crystal  case  method  remark  result
single Ti adatom at a densely packed step edge of Pt(100)  -  r²SCAN+rVV10  this method missed its lab check on metal adatoms; the program warned about an electronic state; one such structure, met by chance  adsorption energy of the atom from vacuum, after it has incorporated into or reconstructed the surface -8.061 eV
AlN  Au on the Al site, charge +2, spin 1, about C3v symmetry, nucleus: N with 3 Al at 1.96 Å and 1 Au at 2.07 Å, 3.21 Å from the atom with the most spin  DD-PBE0 on HSE06 geometries  -  isotropic part of the nitrogen-14 hyperfine tensor 1.25 MHz; axial part b of the ¹⁴N hyperfine interaction (A∥ = a_iso + 2b) -1.71 MHz; ¹⁴N nuclear quadrupole coupling constant 6.31 MHz; net spin within the atom's Voronoi cell 0.003 electrons
reaction 5 Sc(MeCp)3(g) + 9/2 SiCl4(g) → Sc5Si3(s) + 15 cyclo[C(CH2)CHCHCHCH](g) + 3/2 SiCl2(g) + 15 HCl(g)  -  ωB97M-V with measured sublimation enthalpies and rev-vdW-DF2's formation energy of the solid  this method missed its lab check  reaction enthalpy at 298 K 43.56 eV
monoclinic HfO2  pair made of the O self-interstitial and Sn on the Hf site, charge +1, spin 1/2, about C1 symmetry, nucleus: Hf with 8 O at 2.09 to 2.27 Å, 2.16 Å from the atom with the most spin  r²SCAN on HSE06 geometries  the isotropic part lacks core polarization  isotropic hyperfine coupling constant of ¹⁷⁷Hf -15.4 MHz; ¹⁷⁷Hf anisotropic hyperfine parameter b (A∥ = a + 2b) -0.47 MHz